DFT results

DFT (PBEsol) predicts that Bi3Sc4Se (Cmmm) (under 3 GPa) has a density of states within about 0.2 eV of the Fermi energy of 0.385 states/eV per atom. r2SCAN meta-GGA predicts that Co8TaW3 (P-4m2) has a cell volume per atom of 12.5 A^3/atom. HSE06 hybrid DFT predicts that Mg5Se3Te3Zn (P3m1) has an electron effective mass m* of 0.20 mₑ. CHGNet 0.3.0 (machine-learned potential) predicts that YNi2TaO6 (R3) has a bulk modulus B0 of 126 GPa. DFT (PBEsol) predicts that CuFeIr6 (P4/mmm) (-2.4% uniaxial strain parallel to [110]) has a density of states within about 0.2 eV of the Fermi energy of 1.326 states/eV per atom, a spin polarization P close to the Fermi level of 18.41 %, a maximum local spin moment of 2.284 μB, a total energy per atom referenced to zero strain of 11.25 meV/atom and an applied uniaxial stress (σ > 0 for tension) of -11.26 GPa. DD-r2SCANH predicts that C5H7N11O6 (P-1) (at 4 GPa) has a computed bandgap of 4.03 eV. r2SCAN meta-GGA predicts that Cd3MgTe4 (P2_1/m) has a formation energy of -0.53 eV atom⁻¹. MGGAC predicts that CuF6Rb (R-3m) has a hole conductivity effective mass (directional harmonic mean) of 5.046 mₑ. rev-vdW-DF2 predicts that Al2GaTe3 (C2/m) has a formation energy of -0.37 eV atom⁻¹. TM predicts that Ge2Ni3Ti (P6_3/mmc) (ε = -2.4% along [0001], all other strain components zero) has a density of states within about 0.4 eV of the Fermi energy of 0.681 states/eV per atom. r2SCAN meta-GGA gives Mg6PtRh2 (P-3m1) (biaxially strained by -1% in the (0001) plane) a cell parameter a of 4.461 Å, a c-axis lattice parameter of 8.548 Å, a density of 6.162 g cm⁻³, a mean nearest-neighbor separation of 2.654 Å, a minimum first-shell distance around Pt of 2.561 Å and a distance from Pt to its farthest first-shell neighbor of 2.696 Å. r2SCAN meta-GGA predicts that Bi2LaPb (P4/mmm) has a computed bandgap of 0.00 eV.